Simulation summary

According to DFT (PBE), Na₃TiF₈ (Cmcm, no. 63) (in the unit cell of Na₃ZrF₈) has a nearest-neighbor distance averaged over all atoms of 2.034 Å and a ⟨dNN⟩ (Ti site, 6-fold coordination) of 1.903 Å.
According to DFT (PBE), KSnO₃ (P4mm, no. 99) (remark: doubtful: the average over energy may be far from the value at the Fermi level itself, and can even change the other way) has a DOS near EF (about ±0.2 eV) of 0.987 states/eV per atom.
At the PBE+U level, ZrVO₄ (Pnna, no. 52) shows a volume per atom of 10.7 Å3/atom.
At the DFT (PBE) level, nickel(II) oxide (Fm3̄m, no. 225) ((110) in-plane biaxial strain of +1.6%, no out-of-plane cell relaxation) (remark: not the ground state) shows a nearest-neighbor distance averaged over all atoms of 2.125 Å, a shortest Ni nearest-neighbour distance of 2.125 Å and a distance from Ni to its farthest first-shell neighbor of 2.142 Å.
At the rev-vdW-DF2 level, VCoNiSi (I4̄m2, no. 119) (under an applied pressure of 16 GPa) shows an average electron speed at the Fermi level of 1.943 10⁵ m/s.
At the MACE-MPA-0 (machine-learned potential) level, Hf₂VRh (P4/mmm, no. 123) (ordering with P4/mmm symmetry, 33% of pairs unlike) shows a volume per atom of 17.7 Å3/atom.
According to PET-OMat-S (machine-learned potential), Mg4CuSe5 (I4/mmm) (+1.5% biaxial strain in the (001) plane) has a volume per atom of 20.6 Å3/atom.
According to DFT (PBE), Ba2Ni5Ga4 (Cmce) has a ΔHf of -0.33 eV/atom.